First-principles data

Task: estimate the transition-state theory on HSE06-D3(BJ)//r2SCAN+rVV10 result for acetic acid adsorbed on β-Si3N4(0001) surface terminated with 6.0 OH nm⁻² and 6.0 NH nm⁻² (surface cell area 1.50 nm², p = 10 Pa) (remark: not checked against measurements; the slab has a lower form).
Answer: log10 of the equilibrium fractional coverage by the intact molecule at 250 °C, ignoring reactions -5.6

Task: estimate the transition-state theory on rev-vdW-DF2//r2SCAN+rVV10 result for benzaldehyde adsorbed on clean (100)-oriented TiN surface (surface cell area 1.16 nm², p = 10 Pa) (remark: not checked against measurements).
Answer: log10 of the equilibrium fractional coverage by the intact molecule at 250 °C, ignoring reactions 0.0

Task: estimate the transition-state theory on r2SCAN+rVV10 result for MoO2Cl2 adsorbed on a full inhibitor layer of aniline (bound by aniline + OH* → C6H6N* + H2O; 4.5 per nm²), less one molecule per cell, on amorphous Al2O3 film surface with an areal OH density of 7.2/nm² (surface cell area 1.11 nm², p = 10 Pa) (remark: not checked against measurements; one patch of a glass that a learned potential made; the slab has a lower form; with estimated vibrations).
Answer: log10 of the equilibrium fractional coverage by the intact molecule at 400 °C, ignoring reactions -9.5

Task: estimate the transition-state theory on r2SCAN+rVV10 result for bis(cyclopentadienyl)dimethylhafnium adsorbed on hydroxylated (-111) surface of monoclinic ZrO2, with 4.5 bridging OH groups per nm² (surface cell area 1.33 nm², p = 10 Pa) (remark: not checked against measurements; includes a rearrangement of the surface).
Answer: log10 of the equilibrium fractional coverage by the intact molecule at 250 °C, ignoring reactions -4.7

Task: estimate the transition-state theory on optB88-vdW//r2SCAN+rVV10 result for HfCl4 adsorbed on a full inhibitor layer of trimethoxy(phenyl)silane (bound by SiPh(OMe)3 + H* → SiC8H11O2* + CH4O; 2.5 per nm²), less one molecule per cell, on amorphous HfO2 film surface with an areal OH density of 6.7/nm² (surface cell area 1.19 nm², p = 10 Pa) (remark: not checked against measurements; one patch of a glass that a learned potential made; the reference layer relaxed to a lower form; with estimated vibrations).
Answer: log10 of the equilibrium fractional coverage by the intact molecule at 250 °C, ignoring reactions 0.0

Q: What does transition-state theory on rev-vdW-DF2//r2SCAN+rVV10 give for HfI4 adsorbed on amorphous SiO2 film surface with an areal OH density of 4.1/nm² (surface cell area 1.45 nm², p = 10 Pa) (remark: not checked against measurements; one patch of a glass that a learned potential made; the reference surface relaxed to a lower form; the slab has a lower form)?
A: The log10 of the equilibrium fractional coverage by the intact molecule at 250 °C, ignoring reactions is -4.9.

Task: estimate the transition-state theory on r2SCAN+rVV10 result for MoO2Cl2 adsorbed on a full inhibitor layer of acetylacetone (enol) (bound by Hacac → C5H7O2* + ½ H2; 2.7 per nm²) on clean (111) facet of Cu (surface cell area 1.48 nm², p = 10 Pa) (remark: not checked against measurements; the adsorbed precursor is ionized, so this holds only at about one per cell; with estimated vibrations).
Answer: log10 of the equilibrium fractional coverage by the intact molecule at 400 °C, ignoring reactions -7.9

Task: estimate the transition-state theory on rev-vdW-DF2//r2SCAN+rVV10 result for (cyclopentadienyl)tris(dimethylamido)hafnium adsorbed on a full inhibitor layer of diethyl sulfide (bound by Et2S → C2H5S* + C2H5*; 2.5 per nm²), less one molecule per cell, on bare Ru(0001) (1.57 nm² cell, gas at 10 Pa) (remark: not checked against measurements; with estimated vibrations).
Answer: log10 of the equilibrium fractional coverage by the intact molecule at 250 °C, ignoring reactions -4.5